{"formula": "Cs2SnCl4Br2", "sg": "I4/mmm", "case": "(100) surface, 3.8 Å film", "xc": "DFT-r2SCAN", "ionisation energy [eV]": 7.0}
{"formula": "CsBr3", "sg": "R-3m", "case": "(11-20) surface, 16.0 Å film", "xc": "r2SCAN+D3(BJ)-ATM+SOC", "calculated electronic band gap [eV]": 2.1}
{"formula": "FeNb5", "sg": "Cmmm", "case": "(100) surface, 4.5 Å thick layer", "xc": "MS-B86bl", "remark": "doubtful: it includes the strain energy of another functional's geometry", "surface energy σ [J/m^2]": 2.2}
{"formula": "Pt2Mg3Ba2", "sg": "C2/m", "case": "(110) surface, 8.0 Å thick layer", "xc": "WC", "DOS within ~0.2 eV of EF [states/eV per atom]": 0.486}
{"formula": "La2CuO4", "sg": "Cmce", "case": "Sc substituting for La, 1 in 8", "xc": "BEEF-vdW", "DOS within ~0.4 eV of EF [states/eV per atom]": 0.164}
{"formula": "AlGa5InSb7", "sg": "Cm", "case": "neutral vacancy on the gallium sublattice (site 3 of 5), supercell size: 42 atoms", "xc": "DFT-HSE06", "remark": "doubtful", "total spin magnetic moment of the cell [Bohr magnetons]": 0.000, "largest atomic spin magnetic moment [Bohr magnetons]": 0.001}
{"formula": "Ru2Al3", "sg": "I4/mmm", "case": "Ta substituting for Ru, 1 in 10", "xc": "DFT-HSE06", "remark": "doubtful: it includes the strain energy of another functional's geometry", "substitution energy E_sub [eV]": 2.2}
{"formula": "BaPd3Ga4", "sg": "P4/mmm", "case": "neutral Ba vacancy, 32-atom cell", "xc": "DFT-HSE06", "DOS within ~0.4 eV of EF [states/eV per atom]": 0.385}